r2SCAN meta-GGA run on LaYGa2O6 in R3, rhombohedral finished: magnetic moment per atom = 0.00 μB/atom
HSE06+D3 run on Sn(PF6)2 in Pa-3, cubic finished: magnetic moment per atom = 0.00 μB/atom
r2SCAN meta-GGA run on TiZnAl6 in P4/mmm, tetragonal finished: magnetic moment per atom = 0.00 μB/atom
r²SCANh run on HgV2O6 in C2/m, monoclinic finished: magnetic moment per atom = 0.00 μB/atom
r²SCAN+rVV10 run on Ag2InGaTe4 in I-4, tetragonal finished: magnetic moment per atom = 0.00 μB/atom
r2SCAN meta-GGA run on KNaMgBr2Cl2 in Pnma, orthorhombic finished: magnetic moment per atom = 0.00 μB/atom
vdW-DF-cx run on MgAs2Te4 in R-3m finished: magnetic moment per atom = 0.00 μB/atom
r²SCAN+rVV10 run on Ga2Al3Sb3Te3 in P1, triclinic finished: magnetic moment per atom = 0.00 μB/atom
r2SCAN meta-GGA run on MgBeS2 in Pca2_1, orthorhombic finished: magnetic moment per atom = 0.00 μB/atom
r2SCAN meta-GGA run on K6MgCl8 in P63/mmc finished: magnetic moment per atom = 0.00 μB/atom
r²SCAN+rVV10 run on KTcO3 in Pm-3m, cubic finished: magnetic moment per atom = 0.00 μB/atom
r²SCAN+rVV10 run on Cd8SbAsP2I4 in C2, monoclinic finished: magnetic moment per atom = 0.00 μB/atom